Simulation summary

Compound & Space group & System & Theory & Remark & Result \\
\hline
cubic diamond (C) & - & H(i)–As(C) complex, in its lowest form at each charge & HSE06 hybrid DFT & - & relaxation volume in charge state 0 13.9 Å3; slope of the defect formation energy versus biaxial strain in the (001) plane (tensile positive) for charge state 0 -718 meV/%; strain derivative of the defect formation energy for uniaxial stress along [110] (tensile strain positive), charge state 0, minimum over defect orientations -406 meV/%; dE_f/dε for uniaxial stress ∥ [110] (ε > 0 in tension, q = 0, max. over orientations) -305 meV/% \\
NiAl & Pm-3m & Re on Ni's site & r2SCAN meta-GGA & - & relaxation volume in a 216-site supercell 6.3 Å3; distance from the point-defect atom to the closest aluminum atom 2.53 Å; QTAIM charge of the Re defect atom -3.78 e \\
monoclinic ZrO2 & P21/c, no. 14 & Cu(Zr), in its lowest form at each charge & r2SCAN meta-GGA & not checked against measurements & Ω_rel for q = -3 with EF at the valence-band maximum 9.4 Å3; charge-state -3 relaxation volume, Fermi level pinned to the conduction band edge 9.0 Å3; strain derivative of the defect formation energy, dE_f/dε, for biaxial tension in the (001) plane, q = -3, EF at the VBM -191 meV/%; strain sensitivity of the charged-state formation energy at the VBM, q = -3, uniaxial tensile stress along [100], signed per unit tensile strain -148 meV/% \\
4H-SiC & P63mc, no. 186 & N(C)–F(C) complex, in its lowest form at each charge & r2SCAN meta-GGA & not checked against measurements & relaxation volume in charge state 0 5.6 Å3; slope of the defect formation energy versus biaxial strain in the (001) plane (tensile positive) for charge state 0 48 meV/%; strain derivative of the defect formation energy for uniaxial stress along [100] (tensile strain positive), charge state 0, minimum over defect orientations -40 meV/%; dE_f/dε for uniaxial stress ∥ [100] (ε > 0 in tension, q = 0, max. over orientations) 111 meV/% \\
Ru & P63/mmc & C trapped at a vacancy, C next to 5 Ru & r2SCAN meta-GGA & rough, from a coarse k-mesh & relaxation volume 1.4 Å3 \\
theta-CuAl2 & - & Zn(Al) & r2SCAN meta-GGA & not checked against measurements & relaxation volume -0.9 Å3; formation energy sensitivity to equibiaxial tensile strain in the (001) plane, ∂E_form/∂ε -15 meV/%; formation energy change per unit tensile strain under [100] uniaxial stress -5 meV/% \\
fluorite CaF2 & - & H(i)–H(i) complex, in its lowest form at each charge & r2SCAN meta-GGA & the pair may not be bound; not checked against measurements & Ω_rel for q = +2 with EF at the valence-band maximum 16.2 Å3; charge-state +2 relaxation volume, Fermi level pinned to the conduction band edge 37.7 Å3; (dE_f/dε_∥)_min over orientations, (001) biaxial strain, tension positive, q = +2, EF = E_VBM -203 meV/%; upper bound over defect orientations of the formation energy change per unit tensile biaxial strain in the (001) plane, charge +2, Fermi level at VBM -93 meV/%; dE_f/dε for uniaxial stress ∥ [110] (ε > 0 in tension, q = +2, EF = E_VBM, min. over orientations) -132 meV/%; strain coefficient of the formation energy (tension positive) for uniaxial loading along [110] with free lateral relaxation, most positive over orientations, charge +2, Fermi level at EV 24 meV/% \\
rock-salt MgO & - & H(i)–Li(Mg) complex, in its lowest form at each charge & DD-r²SCAN & not checked against measurements & relaxation volume in charge state 0 1.9 Å3; minimum dE_f/dε over defect orientations for biaxial tensile strain in the (001) plane, charge state 0 -40 meV/%; (dE_f/dε_∥)_max over orientations, (001) biaxial strain, tension positive, q = 0 -23 meV/%; strain derivative of the defect formation energy for uniaxial stress along [110] (tensile strain positive), charge state 0, minimum over defect orientations -54 meV/%; dE_f/dε for uniaxial stress ∥ [110] (ε > 0 in tension, q = 0, max. over orientations) 17 meV/% \\
diamond cubic Si & Fd-3m, no. 227 & Pd(Si), in its lowest form at each charge & r2SCAN meta-GGA & - & Ω_rel for q = +1 with EF at the valence-band maximum -1.0 Å3; charge-state +1 relaxation volume, Fermi level pinned to the conduction band edge -3.8 Å3; (dE_f/dε_∥)_min over orientations, (001) biaxial strain, tension positive, q = +1, EF = E_VBM -34 meV/%; upper bound over defect orientations of the formation energy change per unit tensile biaxial strain in the (001) plane, charge +1, Fermi level at VBM 28 meV/%; dE_f/dε for uniaxial stress ∥ [110] (ε > 0 in tension, q = +1, EF = E_VBM, min. over orientations) -64 meV/%; strain coefficient of the formation energy (tension positive) for uniaxial loading along [110] with free lateral relaxation, most positive over orientations, charge +1, Fermi level at EV 32 meV/% \\
wurtzite GaN & P63mc & P on Ga's site, in its lowest form at each charge & r2SCAN meta-GGA & not checked against measurements & Ω_rel for q = +2 with EF at the valence-band maximum -4.6 Å3; charge-state +2 relaxation volume, Fermi level pinned to the conduction band edge 6.8 Å3; strain derivative of the defect formation energy, dE_f/dε, for biaxial tension in the (001) plane, q = +2, EF at the VBM 28 meV/%; strain sensitivity of the charged-state formation energy at the VBM, q = +2, uniaxial tensile stress along [100], signed per unit tensile strain 9 meV/% \\
wurtzite ZnO & P63mc & Ru on Zn's site, in its lowest form at each charge & HSE06 hybrid DFT & not checked against measurements & Ω_rel for q = +1 with EF at the valence-band maximum 8.0 Å3; charge-state +1 relaxation volume, Fermi level pinned to the conduction band edge 10.5 Å3; strain derivative of the defect formation energy, dE_f/dε, for biaxial tension in the (001) plane, q = +1, EF at the VBM -92 meV/%; strain sensitivity of the charged-state formation energy at the VBM, q = +1, uniaxial tensile stress along [100], signed per unit tensile strain -26 meV/% \\
hexagonal La2O3 & P-3m1 & interstitial Ru, in the lowest form on its migration path & DFT (PBEsol) & not checked against measurements & Ω_rel for q = +1 with EF at the valence-band maximum 10.9 Å3; charge-state +1 relaxation volume, Fermi level pinned to the conduction band edge 11.3 Å3 \\
beta-Si3N4 & P63/m & O on N's site, in its lowest form at each charge & HSE06 hybrid DFT & a doubtful state; not checked against measurements & Ω_rel for q = -1 with EF at the valence-band maximum 1.8 Å3; charge-state -1 relaxation volume, Fermi level pinned to the conduction band edge -0.4 Å3; strain derivative of the defect formation energy, dE_f/dε, for biaxial tension in the (001) plane, q = -1, EF at the VBM -118 meV/%; dE_f/dε for uniaxial stress ∥ [100] (ε > 0 in tension, q = -1, EF = E_VBM, min. over orientations) -72 meV/%; strain coefficient of the formation energy (tension positive) for uniaxial loading along [100] with free lateral relaxation, most positive over orientations, charge -1, Fermi level at EV 27 meV/% \\
RuSi & Pm-3m, no. 221 & Va(Ru) & r2SCAN meta-GGA & - & relaxation volume in a 108-site supercell -5.9 Å3 \\
B2 RuAl & - & Sb(Al) & RPBE & not checked against measurements & relaxation volume 6.4 Å3; formation energy sensitivity to equibiaxial tensile strain in the (001) plane, ∂E_form/∂ε -83 meV/%; formation energy change per unit tensile strain under [100] uniaxial stress -28 meV/% \\
Cu & Fm-3m, no. 225 & He(i), in the lowest form on its migration path & DFT (PBEsol) & this method missed its lab check & relaxation volume 10.1 Å3 \\
Ni2Al3 & P-3m1, no. 164 & Va(Ni) & r2SCAN meta-GGA & - & relaxation volume in a 135-site supercell -1.8 Å3 \\
HfZrO4 & Pc & Mn on Hf's site, an ordered alloy, in its lowest form at each charge & r2SCAN meta-GGA & not checked against measurements & Ω_rel for q = -2 with EF at the valence-band maximum 4.4 Å3; charge-state -2 relaxation volume, Fermi level pinned to the conduction band edge 0.2 Å3 \\
HfSiO4 & I41/amd, no. 141 & Va(Si), in its lowest form at each charge & HSEsol & a doubtful state; not checked against measurements & Ω_rel for q = -4 with EF at the valence-band maximum 6.0 Å3; charge-state -4 relaxation volume, Fermi level pinned to the conduction band edge -8.4 Å3; strain derivative of the defect formation energy, dE_f/dε, for biaxial tension in the (001) plane, q = -4, EF at the VBM 4 meV/%; dE_f/dε for uniaxial stress ∥ [100] (ε > 0 in tension, q = -4, EF = E_VBM, min. over orientations) -4 meV/%; strain coefficient of the formation energy (tension positive) for uniaxial loading along [100] with free lateral relaxation, most positive over orientations, charge -4, Fermi level at EV 8 meV/% \\
wurtzite AlN & P63mc & O on N's site next to interstitial H, in its lowest form at each charge & DD-r²SCAN & not checked against measurements & relaxation volume in charge state 0 2.2 Å3; slope of the defect formation energy versus biaxial strain in the (001) plane (tensile positive) for charge state 0 1 meV/%; slope of defect formation energy vs. axial tensile strain, uniaxial stress in the [100] direction, q = 0 0 meV/% \\
3C-Ag & - & O(i), in the lowest form on its migration path & r2SCAN meta-GGA & a doubtful electronic state; the same calculation in PBEsol missed its lab check & relaxation volume 13.4 Å3 \\
sapphire (Al2O3) & - & Va(O)–Cl(O) complex, in its lowest form at each charge & r2SCAN meta-GGA & the pair may not be bound; not checked against measurements & Ω_rel for q = +2 with EF at the valence-band maximum 13.7 Å3; charge-state +2 relaxation volume, Fermi level pinned to the conduction band edge 29.6 Å3 \\
zinc-blende GaP & F-43m & Co on Ga's site, in its lowest form at each charge & HSE06 hybrid DFT & not checked against measurements & relaxation volume in charge state 0 -3.0 Å3; slope of the defect formation energy versus biaxial strain in the (001) plane (tensile positive) for charge state 0 19 meV/%; strain derivative of the defect formation energy for uniaxial stress along [110] (tensile strain positive), charge state 0, minimum over defect orientations -13 meV/%; dE_f/dε for uniaxial stress ∥ [110] (ε > 0 in tension, q = 0, max. over orientations) 31 meV/% \\
Ni & Fm-3m & Zr on Ni's site & RPBE & this method missed its lab check & relaxation volume 9.9 Å3; formation energy sensitivity to equibiaxial tensile strain in the (111) plane, ∂E_form/∂ε -157 meV/%; formation energy change per unit tensile strain under [100] uniaxial stress -32 meV/% \\